## germanium (Ge) (No. 227), Ge-site As impurity at the 90-degree Shockley partial dislocation, Burgers vector 1/6⟨112⟩, line along ⟨110⟩, glide plane (111), core structure: glide set, with the double-period reconstruction, one defect per 16.1 Å of line
HSE06 on r²SCAN geometries results
remark: not checked against measurements; an electronic state is unsure
most stable charge state (at the core, Fermi level at mid-gap): 1 e
most stable charge state (in the bulk, Fermi level at mid-gap): 1 e
transition level above the bulk valence band (+1/-1, at the core): 0.56 eV

## reaction 2 Ni(dmap)2(g) + SiH3CH3(g) → Ni2Si(s) + 4 CH3N(CH3)CH2C(CH3)O(g) + 3 H2(g) + CH4(g), dmap: 1-dimethylamino-2-propoxide
RPBE//rev-vdW-DF2 results
remark: this method missed its lab check, putting depositions too far uphill
electronic reaction energy: -1.54 eV
reaction free energy with each gas at 1 bar (200 °C): -6.46 eV
reaction free energy with each gas at 1 bar (300 °C): -7.35 eV
reaction free energy with each gas at 1 bar (400 °C): -8.24 eV

## MFM capacitor at 0 V (ferroelectric: Pca21 HfO₂ (111), both electrodes: Pt (111)), t_FE = 6 cation layers, Pt (fcc) strained to the FE, abrupt interfaces, single domain, P referenced to Fm-3m fluorite
TASK on r²SCAN+rVV10 geometries results
remark: not checked against measurements; an electrode reconstructed
out-of-plane electric field in the film (negative if it opposes the polarization): 0.8 MV/cm

## gas-phase dissociation ZrCl4(py)⁻ → ZrCl3(py) + Cl⁻, py: pyridine
ωB97M-V//ωB97X-D3(BJ) results
remark: not checked against measurements
dissociation energy at 0 K: 2.50 eV